Calculated properties

BiSc3Te2 (No. 164) | r2SCAN+rVV10 | shear modulus 36 GPa | Young's modulus 92 GPa
EuIrZn2 (No. 63) | r2SCAN meta-GGA | shear modulus 25 GPa | Young's modulus 64 GPa
LuPdGa2 (No. 63) | r2SCAN meta-GGA | shear modulus 57 GPa | Young's modulus 147 GPa
Ca3UO6 (R-3) | r2SCAN meta-GGA | shear modulus 43 GPa | Young's modulus 114 GPa
Sc2BeSi3 (No. 191) | r2SCAN meta-GGA | shear modulus 80 GPa | Young's modulus 191 GPa
CoGeS (Pbca) | r2SCAN meta-GGA | shear modulus 97 GPa | Young's modulus 235 GPa
Ag2NiMnO4 (No. 13) | r2SCAN+U | shear modulus 43 GPa | Young's modulus 118 GPa
Mo11Cr5 (No. 6) | r2SCAN meta-GGA | shear modulus 117 GPa | Young's modulus 296 GPa
CsLuZnTe3 (No. 63) | r2SCAN+rVV10 | shear modulus 16 GPa | Young's modulus 39 GPa
MgVO3 (No. 63) | r2SCAN+U | shear modulus 37 GPa | Young's modulus 100 GPa
hexagonal Ge2Sb2Te5 (P-3m1) | r2SCAN+rVV10 | shear modulus 21 GPa | Young's modulus 52 GPa
AgHg2GaSe4 (No. 8) | r2SCAN+rVV10 | shear modulus 13 GPa | Young's modulus 35 GPa
Sc7Al3 (Immm) | DFT (PBEsol) | shear modulus 25 GPa | Young's modulus 66 GPa
Mg5(AsO4)3F (P63/m) | r2SCAN meta-GGA | shear modulus 49 GPa | Young's modulus 123 GPa
Sm2Si2O7 (P21/c) | r2SCAN meta-GGA | shear modulus 55 GPa | Young's modulus 142 GPa
BaSnGe3O9 (No. 188) | r2SCAN meta-GGA | shear modulus 42 GPa | Young's modulus 111 GPa
MnIrO4 (No. 109) | r2SCAN meta-GGA | shear modulus 112 GPa | Young's modulus 295 GPa
Fe9Co2 (No. 12) | r2SCAN meta-GGA | shear modulus 86 GPa | Young's modulus 224 GPa
LiCaAs (Pnma) | r2SCAN meta-GGA | shear modulus 37 GPa | Young's modulus 87 GPa
As2TeSe2 (No. 12) | r2SCAN meta-GGA | shear modulus 12 GPa | Young's modulus 30 GPa
Cu5V2O10 (No. 2) | r2SCAN+U | shear modulus 36 GPa | Young's modulus 92 GPa
beta-Mn2V2O7 (C2/m) | r2SCAN+U | shear modulus 34 GPa | Young's modulus 92 GPa
pyrochlore Dy2Ti2O7 | r2SCAN meta-GGA | shear modulus 113 GPa | Young's modulus 287 GPa
Y2Mo3Si4 (No. 14) | r2SCAN meta-GGA | shear modulus 105 GPa | Young's modulus 260 GPa